Computed values

r2SCAN ΔSCF on r2SCAN+rVV10 geometries gives an S atom (in SH; bonded to H, and to Si of the surface) of reacted atomic S (turned into SH (with H from the slab, on Si)) on Si(111), with one H on each top Si atom (coverage 0.87 per nm²) (remark: its lab check passed, but had no case like this; other products may be lower) a S 2p3/2 core-level binding energy (CLBE, from the surface's pre-adsorption vacuum level, aligned to one measured peak) of 167.25 eV.